Calculated properties

compound, method, remark, result
"ZnGeAs2 (101) (I-42d)/CuGaSe2 (101) (I-42d) stack, lattice match 2", r2SCAN+rVV10 with HSE06 band edges, this method missed its lab check, hole barrier from ZnGeAs2 into CuGaSe2 0.46 eV; electron barrier from CuGaSe2 into ZnGeAs2 0.12 eV
R-3c Al2O3(0001) on Fm-3m Pd(111), r2SCAN+rVV10, an idealized interface; this method failed its lab check, inverse interface capacitance (electronic and ionic response) -1.6 m²/F; interface contribution to EOT (relaxed ions) -0.6 angstrom
P213 RuGe(100) on Fmmm Cs2P3(001), r2SCAN+rVV10, -, work of separation 0.45 J/m²; minimum atom–atom distance between film and substrate 3.68 angstrom; interface dipole (ID) 3.28 eV
"MgSiAs2 (100) (I-42d)/MgGeAs2 (100) (I-42d) stack, lattice match 3", r2SCAN+rVV10, not checked against measurements, hole barrier from MgSiAs2 into MgGeAs2 -0.19 eV; electron barrier from MgGeAs2 into MgSiAs2 0.04 eV
InP0.625Sb0.375/CdSe heterojunction on a (110) InP0.4375Sb0.5625 substrate, HSE06 + SOC, this method failed a lab check: barrier for electrons, electron barrier from InP0.625Sb0.375 into CdSe 0.050 eV
P-31m Ta2N(11-2-1) on F-43m LiAlSi(110), r2SCAN+rVV10 with HSE06 band edges, this method failed a lab check: a barrier's change between two metals on one substrate, n-type SBH 0.25 eV; p-type SBH 0.22 eV
Ni2Ge (100) (Pnma) on a ZrSe3 (001) (P21/m) substrate, r2SCAN+rVV10, this method failed a lab check: work of separation, work of separation 1.18 J/m²
β-In0.25Ga1.75O3/β-Al0.25In0.5Ga1.25O3 heterojunction on a (−201) β-Al0.25In0.5Ga1.25O3 substrate, a dielectric-dependent hybrid + SOC, this method failed a lab check: barrier for holes, hole barrier from β-In0.25Ga1.75O3 into β-Al0.25In0.5Ga1.25O3 -0.188 eV
Hf (0001) (P63/mmc) on a TaIr3 (111) (Pm-3m) substrate, r2SCAN+rVV10, -, work of separation 5.38 J/m²; minimum atom–atom distance between film and substrate 2.60 angstrom; work function difference (Hf minus TaIr3) -0.80 eV
Pb on AlN(000-1), DFT (r2SCAN), -, interfacial energy γ 2.00 J/m²
PtZn/3C-SiC (100) interface, DFT (r2SCAN), -, interfacial energy γ 1.19 J/m²
TeO2 (110) (P41212)/MgBr2 (0001) (P-3m1) stack, r2SCAN+rVV10 with HSE06 band edges, -, hole barrier from TeO2 into MgBr2 1.69 eV; electron barrier from MgBr2 into TeO2 0.35 eV
interface between amorphous Al0.6P0.4O1.9 and GaN, r2SCAN with hybrid band edges, a learned potential made the glass, valence band offset (hole barrier) 1.639 eV
LuMg (100) (Pm-3m) on a Ca3V2O8 (201) (C2/m) substrate, r2SCAN+rVV10, this method failed a lab check: work of separation, work of separation 0.93 J/m²
Pm-3m CoAl(110) on P63mc CdSe(11-20), r2SCAN+rVV10 with HSE06 band edges, this method failed a lab check: a barrier's change between two metals on one substrate, n-type SBH -0.06 eV; p-type SBH 1.52 eV
ZrGe2/Ga2AsP (110) interface, r2SCAN with HSE06 band edges, this method failed a lab check: a barrier's change between two contacts on one III–V crystal; this method failed a lab check: a barrier's change between two nitrides or other such compounds on Si or Ge, n-type SBH 1.00 eV; p-type SBH 0.81 eV